Calculated properties

At the vdW-DF3-opt2 level, rhombohedral LaHBr (R-3m) shows a volume of 23.8 Å³ per atom.
According to GGA-PBE, tetragonal Ag₂LaO₄ (I4₁/a) has a volume of 14.2 Å³ per atom.
According to r²SCAN+rVV10, monoclinic Pb₂PtI₆ (P2₁/c) has an energy of formation of -0.47 eV per atom.
At the r²SCAN level, BaSrCaWO6 (Cm) shows an energy of formation of -3.05 eV per atom.